Ta₅Sc (Cm), pressure: 1 GPa
functional: HSE06
density of states N(E) averaged over approximately E_F ± 0.2 eV: 0.666 states/eV per atom

CuPt₂Co₃ (C2/m), under biaxial strain of -2.25% in the (001) plane, other dimensions fixed
functional: r²SCAN
density of states N(E) averaged over approximately E_F ± 0.2 eV: 0.627 states/eV per atom
spin polarization around the Fermi energy: -56.01 %
maximum local spin moment: 1.989 Bohr magnetons
strain energy: 22.35 meV atom⁻¹
avg. in-plane stress (+ = tension): -13.14 GPa